crystal; case; functional; remark; result
thermal ALD of NiSi on Ni/Si-terminated NiSi(111) from Ni(Me-amd)2, then Si3H8; doses: 10 Pa for 2 s then 100 Pa for 10 s, with 5 s purges, Me-amd: N,N'-dimethylacetamidinate; a mean-field microkinetic model on rev-vdW-DF2 (worse than guessing on published processes); "this model missed its lab check; growth from the precursor alone may be false; the precursor already loosens a ligand as it lands; the model has no sink for the precursor's carbon, so any that stays limits growth; saturation is unsure, as dense layers rebuild the surface; unlimited, CVD-like growth from an endless supply of gas, off the film's composition, with solid C favoured; the amount may depend on the film's assumed reach"; "net growth per cycle (GPC) of Ni at 400 °C 9100 atoms/nm²; net growth per cycle (GPC) of Si at 400 °C 18000 atoms/nm²"
thermal ALD of Ni2Si on Ni-terminated δ-Ni2Si(100) (axes b < a < c) from NiCl2, then SiH4; doses: 10 Pa for 2 s then 100 Pa for 10 s, with 5 s purges; a mean-field microkinetic model on optB88-vdW//rev-vdW-DF2 (worse than guessing on published processes); "this model missed its lab check; growth from the precursor alone may be false; some by-products' volatility is assumed; saturation is unsure, as dense layers rebuild the surface; self-limited growth, off the film's composition; the amount may depend on the film's assumed reach"; "net growth per cycle (GPC) of Ni at 100 °C 19 atoms/nm²; net growth per cycle (GPC) of Si at 100 °C 37 atoms/nm²"
NiSi2 ALD (thermal, substrate: Si-terminated NiSi2(111), pulse 1: NiCp(allyl), pulse 2: SiH3CH3); doses: 10 Pa for 2 s then 100 Pa for 10 s, with 5 s purges; a mean-field microkinetic model on optB88-vdW//rev-vdW-DF2 (worse than guessing on published processes); "this model missed its lab check; growth from the precursor alone may be false; the model has no sink for the precursor's carbon, so any that stays limits growth; saturation is unsure, as dense layers rebuild the surface; no growth of NiSi2, with solid C favoured; that may be false, as this functional puts deposition too far uphill"; "net growth per cycle (GPC) of Ni at 100 °C 0.00 atoms/nm²; net growth per cycle (GPC) of Si at 100 °C 0.00 atoms/nm²"